Within DD-RSH-CAM, an interstitial Pd atom in tetragonal MgSe₂Zn in P-4m2 (chemically ordered alloy) is found to have a distance from the Pd atom to its nearest neighbour, Se (charge +2) of 2.74 Å, a distance from the Pd atom to its nearest neighbour, Zn (charge +1) of 2.67 Å and a distance from the Pd atom to its nearest neighbour, Se (charge 0) of 2.66 Å.